rev-vdW-DF2//r2SCAN+rVV10 predicts that the etch step (*Si)3SiCl + HF(g) → (*Si)3SiF + HCl(g) (HF replacing Cl) on Si(111) with a single chlorine atom chemisorbed on each first-layer silicon atom (in-plane cell area of 1.15 nm²) (remark: not checked against measurements) has a binding energy of the reactant to the surface (negative if bound) of -0.14 eV, a ΔE_rxn with reactants and products at infinite separation of -0.11 eV, a relative energy of the adsorbed product state (separated reactants = 0) of -0.31 eV and an energy required to desorb the volatile reaction product of 0.20 eV.
r2SCAN+rVV10 gives the etch step (*O)3SiF + HF(g) → (*O)2SiF2 + *OH (HF breaking the Si-O back bond) on amorphous SiO₂ (4.1 OH/nm²) (initial bond lengths at one Si site: Si–F 1.58 Å, Si–O 1.60, 1.61, 1.63 Å, cell area 1.45 nm²) (remark: not checked against measurements; one patch of a glass that a learned potential made; one site of one small amorphous model; the reference surface relaxed to a lower form; the surface is metastable, as it has a lower form) an initial-state adsorption energy E_ads (negative values indicate binding) of -0.49 eV and a reaction energy ΔEr from the isolated reactants to the product of -1.38 eV.